- Al7Ta6 [R-3m]: r²SCAN total DOS at the Fermi energy calculated with SOC 0.60 per eV per atom, cohesive energy with SOC 5.71 eV atom⁻¹
- Hf2ZrCoCu2Al3 [Amm2]: r²SCAN total DOS at the Fermi energy calculated with SOC 0.64 per eV per atom, cohesive energy with SOC 5.03 eV atom⁻¹
- KTl2RuBr8 [P2/m]: r2SCAN+rVV10 total DOS at the Fermi energy calculated with SOC 0.59 per eV per atom
- Ga2PtNi3Y2 [P3m1]: r²SCAN total DOS at the Fermi energy calculated with SOC 0.51 per eV per atom
- GaCuTa4 [I422]: r²SCAN total DOS at the Fermi energy calculated with SOC 0.55 per eV per atom
- Pt5Rh2Ni [Fmmm]: r²SCAN total DOS at the Fermi energy calculated with SOC 1.14 per eV per atom, cohesive energy with SOC 5.15 eV atom⁻¹
- Au2Pd [I4/mmm]: r²SCAN total DOS at the Fermi energy calculated with SOC 0.37 per eV per atom
- PtBa4SeBr2 [P2/m]: r2SCAN+rVV10 total DOS at the Fermi energy calculated with SOC 0.43 per eV per atom